Computed values

With SCAN, we obtain for K2Ti5O10 (Cmcm) a theoretical band gap of 0.00 eV.

With r2SCAN meta-GGA, we obtain for Mn2Os3Si (P-62m) a theoretical band gap of 0.00 eV.

With HSE06 hybrid DFT, we obtain for Pb16PtZr16O47 (P1) a theoretical band gap of 2.84 eV.

Calculations on Nb2CoAl3 (Cmcm) with r2SCAN meta-GGA yield a theoretical band gap of 0.00 eV.